Simulation summary

PBEsol on r²SCAN+rVV10 geometries predicts that a free-standing (001) film of 6 cation layers cut from tetragonal (P42/nmc) HfO2 (indexed on a 3.6 × 3.6 × 5.2 Å cell, with 2 NH3 taken up on each face per 25 Å² cell) (remark: not checked against measurements; it may have no barrier to the lower form; only metastable) has a surface formation energy (mean of both faces, relative to the crystal and free NH3 at 0 K) of 0.45 J/m², an excess energy over the bulk monoclinic (P21/c) polymorph and free NH3 molecules at 0 K of 253.3 meV per cation and an energy of adsorption on the initially bare film, per NH3 (negative when energetically favoured) of -0.790 eV.